Computed values

formula	space group	system	method	remark	result
LiPt2Al	Fm-3m	(110) facet	r2SCAN	-	r2SCAN molecular adsorption energy of CO2 -0.78 eV
Cu2Ti3O8	C2/m	-	r2SCAN+U+rVV10	-	bulk modulus 150 GPa
Ba2YCu2Si2	R-3m	-	r2SCAN+rVV10	-	shear modulus of elasticity 13 GPa; Young's modulus 35 GPa
MgAl10O15	P3	-	r2SCAN	-	calculated E_g 3.73 eV
Y7MnSc4N12	Cm	-	r2SCANh	-	ΔH_f -1.84 eV/atom
Rb2MgAlGe2	Pccm	-	r2SCAN	-	calculated E_g 0.00 eV
PtTi2O6	P-31m	-	r2SCAN	-	shear modulus of elasticity 130 GPa; Young's modulus 332 GPa
Hf2(CN2)N2	P-3m1	-	HSE06	-	calculated E_g 3.55 eV
GdAg8CuHg14Ga8S32	P-4	-	r2SCAN	the magnetic order is undecided	largest atomic magnetic moment 6.97 μ_B; magnetization 0.05 T; energetic preference for ferromagnetism over the lowest-lying alternative ordering 0.0 meV per magnetic atom
double perovskite LiBa2OsO6	-	-	HSE06	-	calculated E_g 1.06 eV
Ag2ZnSiSe4	I222	(100) facet	r2SCAN+rVV10	-	ionization potential (IP) 5.50 eV
Hf5Ir3B	P6_3/mcm	-	PBEsol	-	shear modulus of elasticity 37 GPa; Young's modulus 104 GPa
Pd2Ta5Mo2N6	R3m	-	r2SCAN+rVV10	-	mean atomic volume 11.6 A^3/atom
Ta7V7MoPoO40	Cm	-	r2SCANh	-	calculated E_g 3.31 eV
TiWC2	R3m	-	PBEsol	-	mean atomic volume 10.1 A^3/atom
pyrochlore Lu2Ge2O7	Fd-3m	-	r2SCAN	-	low-frequency dielectric constant 18.9